RPBE//rev-vdW-DF2 predicts that Ru(CH₂CHCHCH₂)(CO)₃* → Ru(CH₂CHCHCH₂)(CO)₂* + CO* on Ru(0001) precovered with 10.1 O atoms/nm² (1.59 nm² cell) (remark: a ligand is bound by another atom than usual; the barrier may be too high, as the path starts above the reactants' lowest state; the saddle has no imaginary mode on a rigid slab; the reactant is unbound in this method, so this means little) has a barrier height from the adsorbed reactant to the transition state of 0.18 eV. rev-vdW-DF2 predicts that the elementary step (CH₃)₂NNH₂(ad) → CH₃N(CH₂)NH₂(ad) + H(ad) on acac-modified Rh(111) (ligand density 1.9 nm⁻²) (1.57 nm² cell, acac: acetylacetonate) (remark: this method missed its lab check on clean surfaces' barriers; the barrier may be too high, as the path starts above the reactants' lowest state) has a barrier height from the adsorbed reactant to the transition state of 0.80 eV. r2SCAN+rVV10//rev-vdW-DF2 predicts that the reaction MoOCl3* → MoOCl2* + Cl* on Mo(110) precovered with 14.3 Al per nm² (1.12 nm² cell) (remark: the same calculation in rev-vdW-DF2 missed its lab check on clean surfaces' barriers; it may split as it lands) has a barrier height from the adsorbed reactant to the transition state of 0.01 eV. optB88-vdW//rev-vdW-DF2 gives the elementary step CO* -> C* + O* on the Ir(100) surface (remark: the same calculation in rev-vdW-DF2 missed its lab check) a barrier height from the adsorbed reactant to the transition state of 2.15 eV and a transition-state level on the energy profile, with the gas-phase reactant as zero of -0.05 eV.